First-principles data

r2SCAN+rVV10 run on Sr8As2P3 (space group Cmmm) finished: N_4d(EF) of Sr in states/(eV·Sr atom) = 0.21, N_4s(EF) of As in states/(eV·As atom) = 0.011, N_4p(EF) of As in states/(eV·As atom) = 0.080, N_3p(EF) of P in states/(eV·P atom) = 0.051
r2SCAN run on Ti4Pd3Cu4 (space group Immm) finished: N_3d(EF) of Ti in states/(eV·Ti atom) = 1.15, N_4d(EF) of Pd in states/(eV·Pd atom) = 0.24, N_3d(EF) of Cu in states/(eV·Cu atom) = 0.080